{"compound": "Ca-Ni-Ga compound CaNi2Ga2", "space_group": "P4/nmm", "method": "rev-vdW-DF2", "density of states within about 0.2 eV of the Fermi level [states/eV per atom]": 0.606}
{"compound": "Y-Pt-Zn-Al compound Y4PtZn2Al", "space_group": "R-3m", "system": "(11-20) slab, 5.0 Å thick film", "method": "DFT (LDA)", "density of states within about 0.2 eV of the Fermi level [states/eV per atom]": 1.093}
{"compound": "Mg3Zn5S7Se", "space_group": "P3m1", "method": "DFT-PBEsol", "calculated widest gap near the Fermi level [eV]": 1.677, "calculated gap between filled and empty levels [eV]": 1.677}
{"compound": "SrFeRhAs2 (strontium iron rhodium arsenide)", "space_group": "I-4m2", "system": "(100) slab, 4.0 Å thick film", "method": "hybrid DFT (HSE06)", "largest spin moment on one atom [μB]": 3.106}
{"compound": "Ca-Pt-Sn compound CaPtSn", "space_group": "P-62m", "method": "AM05", "density of states within about 0.2 eV of the Fermi level [states/eV per atom]": 0.432}
{"compound": "La2PdZn", "space_group": "P21/m", "method": "BLYP", "calculated band gap [eV]": 0.0}
{"compound": "Zr-Au-Zn compound Zr3Au2Zn4", "space_group": "C2/m", "system": "(001) slab, 21.0 Å thick film", "method": "optB88-vdW", "calculated band gap [eV]": 0.0}
{"compound": "Y-Cu-Bi compound YCuBi2", "space_group": "P4/nmm", "method": "PET-MAD-S 1.6 (machine-learned potential)", "formation energy [eV per atom]": -0.5}
{"compound": "Ti-Ag-In compound TiAgIn", "space_group": "P63/mmc", "system": "(11-20) slab, 9.3 Å thick film", "method": "DFT (r2SCAN)", "density of states within about 0.2 eV of the Fermi level [states/eV per atom]": 0.976}
{"compound": "EuCuOSe (100)", "space_group": "P4/nmm", "system": "3.9 Å thick film", "method": "PET-OMat-S (machine-learned potential)", "surface energy [J/m²]": 0.4}
{"compound": "Zr-Ti-Pt-Ni compound Zr5TiPt4Ni2", "space_group": "Pm", "method": "DFT (r2SCAN)", "volume [Å³ per atom]": 18}
{"compound": "Sc2ZrIn", "space_group": "I4/mmm", "system": "(100) surface, 8.8 Å film", "method": "DFT (r2SCAN)", "work function [eV]": 3.5}
{"compound": "La3Ir2", "space_group": "R-3", "system": "Ba substituting for La (14-fold site), 1 in 18", "method": "DFT (r2SCAN)", "substitution energy [eV]": 1.0}
{"compound": "Hf-Nb-Sn compound HfNbSn", "space_group": "I4/mmm", "system": "(100) slab, 8.0 Å thick film", "method": "vdW-DF-cx", "calculated band gap [eV]": 0.0}
{"compound": "SrMgAu2Ge2", "space_group": "P-3m1", "method": "PET-MAD-S 1.6 (machine-learned potential)", "remark": "without LO-TO splitting", "highest zone-center phonon frequency [cm⁻¹]": 211}
{"compound": "GaB4P5", "space_group": "R3m", "method": "r2SCAN-L", "density of states within about 0.4 eV of the Fermi level [states/eV per atom]": 0.070}